Computed values

Formula; Case; Method; Remark; Vertical level above valence band of 4H-SiC (charge -1 to -2) [eV]; Relaxation energy after the vertical transition (charge -1 to -2) [eV]; Vertical level above valence band of 4H-SiC (charge -2 to -1) [eV]; Relaxation energy after the vertical transition (charge -2 to -1) [eV]; Mass-weighted displacement ΔQ between the charge states (-1/-2) [amu^½ Å]
V_C near the polar-face nitrided SiO2–4H-SiC interface; 6.4 Å into the 4H-SiC from interface 1, the Si face, (0001), of 4H-SiC against nitrided SiO2, at a site bonded to 4 Si; HSE06; "one site in one model; this method missed its lab check; includes rebonding"; 3.58; 0.72; 2.16; 0.70; 3.1